formula	system	functional	remark	result
zinc oxide	F-Li pair (F_{O}–Li_{Zn}), charge 0, atom: F with 3 Zn at 2.11 to 2.14 Å and 1 Li at 2.12 Å, part of the defect	r²SCAN ΔSCF	such values missed their lab check, which had only other elements	F 1s XPS chemical shift vs. F on the O site (q = +1) -0.50 eV; initial-state F 1s binding-energy shift with respect to the F_O defect with charge +1 -0.70 eV; F 1s XPS shift due to final-state effects (referenced to fluorine substituting for oxygen in the +1 charge state) 0.20 eV
bare W(110) surface	reaction Mo(C6H6)2 → C12H11Mo* + H* (by C-H scission) at a full inhibitor layer of butanethiol (bound by BuSH → C4H9* + S* + ½ H2; 2.7 per nm²), less one molecule per cell,, 1.48 nm² cell	optB88-vdW//r²SCAN+rVV10	not checked against measurements; a higher saddle may lie on the way; a spectator ligand has slipped on or left its metal; an unconfirmed saddle; the inhibitors move aside, over an unknown barrier	activation barrier from the adsorbed state 0.70 eV